r²SCAN+rVV10 gives the etch step CHF3(g) → CF (on 3 Ta) + F (on 1 Ta) + F (on 3 Ta) + H (on 1 Ta), where that H hasn't left its own atom, but only leans on the surface (CHF3 breaking its C-F bond) on adsorbate-free θ-phase TaN(0001) ending in Ta (0.89 nm² supercell) (remark: a structure isn't fully relaxed; the surface is metastable, as it has a lower form) a F-C distance at the transition state (a bond that the reaction breaks) of 1.76 Å and a lower bound on the transition state's imaginary frequency of 391 cm-1.